DFT results

- As3 Cd1 Ga3 S2 Zn1 in Pmn2$_1$: Kwant, on bands from HSE06 with spin-orbit coupling forward-bias peak tunneling current 4 log₁₀ of A/cm², zero-bias specific tunnel resistance -5.3 log₁₀ of Ω cm², tunnelling current density under 0.3 V reverse bias 5.3 log₁₀ of A/cm²